Computed values

Compound	Symmetry	Theory	top of the phonon spectrum at Γ with the LO–TO correction applied [cm-1]
MnZr15O32	P1, #1	r2SCAN, with HSE06's ε∞	796
MgNi3O4	Pm-3m, #221	r2SCAN+U, with HSE06's ε∞	623
Co3Ga4(PO4)6	P-1, #2	r2SCAN+U, with HSE06's ε∞	1272
huebnerite MnWO4	-	r2SCAN+U, with HSE06's ε∞	887
T-GdTaO4	-	r2SCAN, with HSE06's ε∞	819